Task: estimate the r2SCAN result for Pb3Sn2Se2Te3 in C2/m, No. 12.
Answer: a-axis lattice constant 14.84 Å, b-axis length 4.478 Å, unit cell dimension c 10.94 Å, theoretical density 7.345 g/cm3, average nearest-neighbor distance ⟨d_NN⟩ 3.096 Å and β angle of the conventional unit cell 119.5 degrees

Q: What does PBEsol give for Tb2CoGa8 in P4/mmm (remark: not the ground state)?
A: The a-axis lattice constant is 4.161 Å and the unit cell dimension c is 10.88 Å.
In the lab, it shows a = 4.23, c = 11.01 Å (Ho2CoGa8 type).